Simulation summary

DFT-r2SCAN run on cubic Mn₁₇Fe₁₂ (space group I4̄3m, No. 217) finished: mass per unit volume = 6.99 g/cm³, E_hull (compound itself excluded from the hull) = 112 meV/atom, E_coh = 3.71 eV/atom, electronic density of states at the Fermi level N(EF) = 0.57 per eV per atom
r2SCAN+rVV10 run on monoclinic CsRb₄SnP₃ (space group P2₁/c, No. 14) finished: mass per unit volume = 3.75 g/cm³, E_coh = 2.50 eV/atom
DFT-r2SCAN run on rhombohedral LiPd₂Al₄ (space group R3m, No. 160) finished: mass per unit volume = 5.03 g/cm³, E_hull (compound itself excluded from the hull) = 144 meV/atom, electronic density of states at the Fermi level N(EF) = 0.36 per eV per atom
DFT-r2SCAN run on rhombohedral Cr₃SnS₈ (space group R3̄m, No. 166) finished: mass per unit volume = 3.69 g/cm³, E_hull (compound itself excluded from the hull) = 138 meV/atom, E_coh = 3.73 eV/atom, electronic density of states at the Fermi level N(EF) = 0.56 per eV per atom